r2SCAN+rVV10 predicts that C$_{9}$H$_{5}$N$_{3}$S in P$\bar{1}$, No. 2 has a mean Bader basin volume (C) of 9.8 Å³, a mean Bader basin volume (H) of 6.3 Å³, a mean Bader basin volume (N) of 15.0 Å³ and a mean Bader basin volume (S) of 25.8 Å³.

r2SCAN+rVV10 predicts that C$_{12}$H$_{11}$CuIN$_{3}$S$_{2}$ in P$\bar{1}$, No. 2 has a mean Bader charge (Cu) of 0.55 e, a mean Bader charge (C) of 0.22 e, a mean Bader charge (N) of -1.32 e, a mean Bader charge (H) of 0.10 e, a mean Bader charge (S) of 0.11 e and a mean Bader charge (I) of -0.54 e.

r2SCAN gives Pd8AuGa2 in Immm a mean Bader basin volume (Pd) of 16.1 Å³, a mean Bader basin volume (Au) of 17.2 Å³ and a mean Bader basin volume (Ga) of 11.3 Å³.

r2SCAN gives Pt$_{2}$TiZn$_{3}$ in C2/m, No. 12 an absorption of a small sphere in water (400 to 700 nm) of 10 μm²/μm³ and an absorption of a small sphere in water (700 to 1350 nm) of 4.0 μm²/μm³.

r2SCAN gives LaMn2Rh3 in P6/mmm a states at the Fermi level per eV per atom of its element (La 5d) of 0.52, a states at the Fermi level per eV per atom of its element (La 4f) of 0.055, a states at the Fermi level per eV per atom of its element (Mn 3d) of 0.41 and a states at the Fermi level per eV per atom of its element (Rh 4d) of 0.53.

r2SCAN predicts that Ga$_{4}$Pt$_{2}$Sr in Pnma, No. 62 has a volume of 18 Å³/atom.

r2SCAN gives Rh$_{4}$ScSn$_{3}$Sr$_{2}$ in P$\bar{4}$m2, No. 115 an interband ε2 (3 eV) of 10 and an interband ε2 (5 eV) of 4.6.

r2SCAN gives ordered Ca$_{2}$Mg$_{0.5}$Zn$_{2.5}$ in P4/mmm, No. 123 a permittivity at 633 nm (ε1) of -7.1 and a permittivity at 633 nm (ε2) of 8.9.

r2SCAN predicts that NiNp3O10 in P-1 has a magnetic moment of 0.0 μB/atom.

r2SCAN predicts that Sc2HfNi4Ge2Si2 in Immm has an electrons per atom (filled shells, Sc 3d) of 2.0, a band centre from the Fermi level (filled shells, Sc 3d) of -2.40 eV, an electrons per atom (filled shells, Hf 5d) of 3.2, a band centre from the Fermi level (filled shells, Hf 5d) of -2.69 eV, an electrons per atom (filled shells, Ni 3d) of 8.9 and a band centre from the Fermi level (filled shells, Ni 3d) of -2.28 eV.

r2SCAN+rVV10 predicts that C12H12Cl4N2Pt in P-1 has a nearest neighbours (N–H) of 1.03 Å, a nearest neighbours (H–C) of 1.08 Å, a nearest neighbours (C–C) of 1.35 Å, a nearest neighbours (H–Cl) of 2.29 Å and a nearest neighbours (Pt–Cl) of 2.31 Å.

r2SCAN gives GaMnPtZn in I$\bar{4}$m2, No. 119 a plasma frequency of 3.50 eV, a rms Fermi velocity of 4.93 ×10⁵ m/s, a resistivity times mean free path of 22.3 ×10⁻¹⁶ Ω m², a lowest plasma frequency of 3.07 eV, a highest plasma frequency of 3.70 eV and a resistivity times mean free path along best axis of 20.4 ×10⁻¹⁶ Ω m².